{"compound": "metathesis reaction TiH2F2 + AlH3 → TiH3F + AlH2F in the gas phase", "method": "ωB97X-D3(BJ)", "R_Ti–F (reacting bond in reactant 1) [Å]": 1.74, "Mayer bond index for the Ti-F bond that reacts in the first reactant": 0.98, "q_Hirshfeld(Ti) in the first reactant [e]": 0.68, "bond distance d(Al–H) (reactant 2, reacting bond) [Å]": 1.59, "MBO of the reacting Al–H bond in reactant 2": 0.95, "q(Al) (Hirshfeld, second reactant) [e]": 0.49}